DFT results

We ran hybrid DFT (HSE06) on CaBeSbH [P3m1, no. 156] and found that its volumetric mass density is 4.131 g/cc, its average nearest-neighbor distance is 1.944 angstrom, its lattice parameter a is 4.110 angstrom, its length of lattice vector c is 4.722 angstrom and its mean Sb-site bond distance (CN = 3) is 2.466 angstrom.

When CdHgV2O6 [P1] (P1 order with 50% unlike pairs) is calculated with DFT-PBEsol, the volumetric mass density is 4.612 g/cc, the average nearest-neighbor distance is 1.812 angstrom, the lattice parameter a is 5.576 angstrom, the b-axis length is 7.193 angstrom and the length of lattice vector c is 9.869 angstrom.

When AuSnSb [F4̄3m, no. 216] is calculated with DFT (r2SCAN), the volumetric mass density is 9.289 g/cc, the average nearest-neighbor distance is 2.939 angstrom, the lattice parameter a is 6.788 angstrom and the mean Au-site bond distance (CN = 8) is 2.939 angstrom.

When Ba3CaRu2Se9 [P-3m1] is calculated with DFT (r2SCAN), the volumetric mass density is 5.605 g/cc, the average nearest-neighbor distance is 2.695 angstrom, the lattice parameter a is 7.349 angstrom, the length of lattice vector c is 8.646 angstrom and the mean radius of the first coordination shell around the selenium site is 2.458 angstrom.

When PdB [Cmcm, no. 63] is calculated with DFT (r2SCAN), the volumetric mass density is 9.327 g/cc, the average nearest-neighbor distance is 2.009 angstrom, the lattice parameter a is 3.479 angstrom, the b-axis length is 7.666 angstrom, the length of lattice vector c is 3.131 angstrom and the mean Pd-site bond distance (CN = 7) is 2.406 angstrom.

Measurements on TeSeO4 (Cc) find a density of 4.927 g/cm³ (X-ray diffraction). When TeSeO₄ [P1̄, no. 2] is calculated with rev-vdW-DF2, the volumetric mass density is 4.842 g/cc, the average nearest-neighbor distance is 1.809 angstrom, the lattice parameter a is 7.726 angstrom, the b-axis length is 7.822 angstrom and the length of lattice vector c is 7.845 angstrom.

In experiments on unstrained CsPbCl3 (cubic perovskite, Pm-3m), the density is 4.168 g/cm³ (323 K, X-ray density). We ran DFT (r2SCAN) on α-CsPbCl₃ (+0.5% biaxial strain in the (001) plane) and found that its volumetric mass density is 4.039 g/cc, its average nearest-neighbor distance is 3.074 angstrom, its shortest Cl–neighbor distance in the first coordination shell is 2.829 angstrom, its longest Cl–neighbour distance in the first coordination sphere is 2.848 angstrom and its lattice strain Δd/d_0 of the (001) planes is -0.143 %.

We ran DFT (r2SCAN) on Hf3Zr3FeSb2 [P-62m] and found that its volumetric mass density is 9.793 g/cc, its average nearest-neighbor distance is 2.799 angstrom, its lattice parameter a is 7.754 angstrom, its length of lattice vector c is 3.610 angstrom and its mean Fe-site bond distance (CN = 6) is 2.571 angstrom.

When ZnGeTe2 [P4/mmm] is calculated with DFT (r2SCAN), the volumetric mass density is 6.564 g/cc, the average nearest-neighbor distance is 2.919 angstrom, the lattice parameter a is 4.127 angstrom, the length of lattice vector c is 5.839 angstrom and the mean Zn-site bond distance (CN = 6) is 2.919 angstrom.

We ran hybrid DFT (HSE06) on InGa₂Al₂P₅ [Imm2, no. 44] and found that its volumetric mass density is 3.577 g/cc and its average nearest-neighbor distance is 2.393 angstrom.

When SrIrFe [Imma, no. 74] is calculated with DFT (r2SCAN), the volumetric mass density is 9.879 g/cc, the average nearest-neighbor distance is 2.824 angstrom, the lattice parameter a is 5.358 angstrom, the b-axis length is 5.666 angstrom, the length of lattice vector c is 7.435 angstrom and the mean Fe-site bond distance (CN = 6) is 2.689 angstrom.

When Zn6SSeTe4 [P3m1] is calculated with DFT (r2SCAN), the volumetric mass density is 5.382 g/cc, the average nearest-neighbor distance is 2.530 angstrom, the lattice parameter a is 4.187 angstrom, the length of lattice vector c is 20.60 angstrom and the mean Zn-site bond distance (CN = 4) is 2.570 angstrom.